DFT results

Task: estimate the r2SCAN meta-GGA result for orthorhombic Pb4MgTiNb2O12 (space group Pmm2, orthorhombic).
Answer: energy offset between the first and second valence bands 0.25 eV

Q: What does r2SCAN meta-GGA give for BiCuO2 (space group Immm)?
A: The energy offset between the first and second valence bands is 0.38 eV.

Task: estimate the r²SCAN+rVV10 result for monoclinic ordered Hg0.5Cd0.5Te (space group Cm, monoclinic).
Answer: energy offset between the first and second valence bands 0.00 eV

Q: What does r2SCAN meta-GGA give for monoclinic ZrTiNi2Sn2 (space group Pm, monoclinic)?
A: The energy offset between the first and second valence bands is 0.00 eV.

Q: What does r²SCAN+rVV10 give for monoclinic C20H22O4 (space group C2, monoclinic)?
A: The energy offset between the first and second valence bands is 0.15 eV.

Task: estimate the r2SCAN meta-GGA result for monoclinic BaYCuS3 (space group P21/m, monoclinic).
Answer: energy offset between the first and second valence bands 0.11 eV

Q: What does r²SCAN+rVV10 give for triclinic C16H28Cl2N4PdS2 (space group P-1, triclinic)?
A: The energy offset between the first and second valence bands is 0.00 eV.

Task: estimate the r²SCAN+rVV10 result for orthorhombic CsLaCdSe3 (space group Cmcm, orthorhombic).
Answer: energy offset between the first and second valence bands 0.00 eV

Q: What does r²SCAN+rVV10 give for cubic Fr2ErAgBr6 (space group Fm-3m, cubic)?
A: The energy offset between the first and second valence bands is 0.00 eV.

Q: What does r²SCAN+rVV10 give for RbKHgBr4 (space group P21/m)?
A: The energy offset between the first and second valence bands is 0.00 eV.

Task: estimate the r²SCAN+rVV10 result for trigonal DyAl3Cl12 (space group P3112, trigonal).
Answer: energy offset between the first and second valence bands 0.00 eV

Q: What does r²SCAN+rVV10 give for tetragonal GeSe (space group I4/m, tetragonal)?
A: The energy offset between the first and second valence bands is 0.01 eV.

Q: What does r2SCAN meta-GGA give for Ba2TmSbO6 (space group Fm-3m)?
A: The energy offset between the first and second valence bands is 0.00 eV.

Task: estimate the r2SCAN meta-GGA result for monoclinic Cu2HfSeS2 (space group C2/m, monoclinic).
Answer: energy offset between the first and second valence bands 0.07 eV

Task: estimate the r2SCAN meta-GGA result for huntite-type YGa3(BO3)4 (space group R32, rhombohedral).
Answer: energy offset between the first and second valence bands 0.26 eV

Q: What does r2SCAN meta-GGA give for Li4Ge9O20 (space group C2)?
A: The energy offset between the first and second valence bands is 0.07 eV.

Q: What does r2SCAN meta-GGA give for trigonal LaZrSbO6 (space group P312, trigonal)?
A: The energy offset between the first and second valence bands is 0.03 eV.

Q: What does r²SCAN+rVV10 give for monoclinic TlPdAuCl6 (space group Cm, monoclinic)?
A: The energy offset between the first and second valence bands is 0.27 eV.

Task: estimate the r2SCAN meta-GGA result for monoclinic Na2Cu4S3 (space group C2/m, monoclinic).
Answer: energy offset between the first and second valence bands 0.21 eV

Q: What does r²SCAN+rVV10 give for monoclinic Rb3GaS3 (space group C2/m, monoclinic)?
A: The energy offset between the first and second valence bands is 0.01 eV.

Task: estimate the r2SCAN meta-GGA result for triclinic LiCaP3O9 (space group P-1, triclinic).
Answer: energy offset between the first and second valence bands 0.01 eV

Q: What does r²SCAN+rVV10 give for monoclinic Ba3Pr2UAs6 (space group C2/m, monoclinic)?
A: The energy offset between the first and second valence bands is 0.12 eV.

Task: estimate the r²SCAN+rVV10 result for orthorhombic ordered Cs0.75K0.25Te (space group Immm, orthorhombic).
Answer: energy offset between the first and second valence bands 0.02 eV

Task: estimate the r²SCAN+rVV10 result for ZrC5H5Br3 (space group P-1).
Answer: energy offset between the first and second valence bands 0.21 eV

Q: What does r2SCAN meta-GGA give for monoclinic CsGa(SeO3)2 (space group C2/m, monoclinic)?
A: The energy offset between the first and second valence bands is 0.00 eV.

Q: What does r²SCAN+rVV10 give for orthorhombic C7H6BrCl (space group Pna21, orthorhombic)?
A: The energy offset between the first and second valence bands is 0.00 eV.

Task: estimate the r²SCAN+rVV10 result for orthorhombic BrCl (space group Cmcm, orthorhombic).
Answer: energy offset between the first and second valence bands 0.98 eV

Q: What does r2SCAN meta-GGA give for hexagonal RaAl(BO3)F2 (space group P-62c, hexagonal)?
A: The energy offset between the first and second valence bands is 0.00 eV.

Q: What does r2SCAN meta-GGA give for orthorhombic Ca2BN2F (space group Pnma, orthorhombic)?
A: The energy offset between the first and second valence bands is 0.17 eV.

Q: What does r2SCAN meta-GGA give for rhombohedral LiSc(CO3)2 (space group R-3, rhombohedral)?
A: The energy offset between the first and second valence bands is 0.21 eV.

Task: estimate the r²SCAN+rVV10 result for triclinic C16H12F3NO3 (space group P-1, triclinic).
Answer: energy offset between the first and second valence bands 0.05 eV

Q: What does r²SCAN+rVV10 give for monoclinic C18H18N2S2 (space group Cc, monoclinic)?
A: The energy offset between the first and second valence bands is 0.00 eV.